When thermal ALD of Ru on Ru(101̄5) from Ru(N,N'-dimethylacetamidinate)2(CO)₂, followed by HCOOH (doses: 10 Pa for 2 s then 100 Pa for 10 s, with 5 s purges, Me-amd: N,N'-dimethylacetamidinate) is calculated with a mean-field microkinetic model on r2SCAN+rVV10//rev-vdW-DF2 (worse than guessing on published processes) (remark: this model missed its lab check; every site acts as a step edge in the model; the precursor already loosens a ligand as it lands; the model has no sink for the precursor's carbon, so any that stays limits growth; self-limited growth), the net Ru growth per cycle (300 °C) is 5.8 atoms/nm².